Simulation summary

BaMnWO6 [P312], +1% [11-20] uniaxial strain | r2SCAN meta-GGA (remark: without LO-TO splitting) | ω_max(Γ) 798 cm^-1
PbBeZn2S4 [P3m1] | HSE06 hybrid DFT (remark: without LO-TO splitting) | ω_max(Γ) 533 cm^-1
A15 V3Ga, +3% (001) biaxial strain, out-of-plane dimension fixed | PET-MAD-S 1.6 (machine-learned potential) (remark: without LO-TO splitting) | ω_max(Γ) 234 cm^-1
Ga2AlBP4 [P3m1], -1.5% biaxial strain parallel to (10-10) | DFT (PBEsol) (remark: without LO-TO splitting) | ω_max(Γ) 706 cm^-1
Ba2ZnPb [Fm-3m] | r2SCAN meta-GGA (remark: without LO-TO splitting) | ω_max(Γ) 83 cm^-1
hcp Li | PET-OMAD-S (machine-learned potential) (remark: without LO-TO splitting) | ω_max(Γ) 326 cm^-1
Cd4Zn2SeS3Te2 [C2] | DFT (PBEsol) (remark: without LO-TO splitting) | ω_max(Γ) 286 cm^-1
Ta2Pt [I4/mmm] | AM05 (remark: without LO-TO splitting) | ω_max(Γ) 181 cm^-1
GeSbSe3 [R-3], +1% [1-100] uniaxial strain | rVV10 (remark: without LO-TO splitting) | ω_max(Γ) 294 cm^-1
Ag4IrCu [I422] | DFT (PBEsol) (remark: without LO-TO splitting) | ω_max(Γ) 282 cm^-1
KSrIrH6 [F-43m] | DFT (PBEsol) (remark: without LO-TO splitting) | ω_max(Γ) 2010 cm^-1
ordered MoGe0.5Si1.5 [Amm2] | PET-MAD-S 1.6 (machine-learned potential) (remark: without LO-TO splitting) | ω_max(Γ) 396 cm^-1
Hf6PtAl2 [P-62m] | HSE06 hybrid DFT (remark: without LO-TO splitting) | ω_max(Γ) 316 cm^-1
MgGa2Se4 [R-3m] | r²SCAN+D3(BJ) (remark: without LO-TO splitting) | ω_max(Γ) 331 cm^-1
Hf2RhZn [P4/mmm] | PET-OMAD-S (machine-learned potential) (remark: without LO-TO splitting) | ω_max(Γ) 166 cm^-1
CdZnSi2As4 [I-4], +2% biaxial strain in the (100) plane | PBEsol+D3 (remark: without LO-TO splitting) | ω_max(Γ) 397 cm^-1
Ti4Mg3 [P6/mmm] | PET-MAD-S 1.6 (machine-learned potential) (remark: without LO-TO splitting) | ω_max(Γ) 491 cm^-1
Hf4Fe [I4/m], at 6 GPa | DFT (PBEsol) (remark: without LO-TO splitting) | ω_max(Γ) 186 cm^-1
HfPdSi [C2/m] | r2SCAN meta-GGA (remark: without LO-TO splitting) | ω_max(Γ) 469 cm^-1
NiCu2Sn2 [P-6m2], +2.4% [1-100]/[0001] shear strain | DFT (PBEsol) (remark: without LO-TO splitting) | ω_max(Γ) 248 cm^-1
MgHfRhGa [F-43m] | HSE06 hybrid DFT (remark: without LO-TO splitting) | ω_max(Γ) 275 cm^-1
TiGaB [P-6m2] | DFT-LDA (remark: without LO-TO splitting) | ω_max(Γ) 653 cm^-1
gamma-TiAl, -3% strain along the [001] axis, no transverse cell relaxation | HSE06 hybrid DFT (remark: without LO-TO splitting) | ω_max(Γ) 325 cm^-1
Pd3Ag3Sn2 [P-6m2] | DFT (PBEsol) (remark: without LO-TO splitting) | ω_max(Γ) 190 cm^-1